Simulation summary

* rhombohedral Ca$_3$Ni$_8$In (#160), point defect Va$_{Ni}^{0}$ (site 3 of 4), 36-atom cell, from the pure elements: DFT (LDA) (remark: doubtful: it includes the strain energy of another functional's geometry) energy of formation 1.49 eV
* rhombohedral BaAl (#166), point defect Ga$_{Al}$, 1 in 14: PET-OMAD-S (machine-learned potential) substitution energy E$_{sub}$ -0.42 eV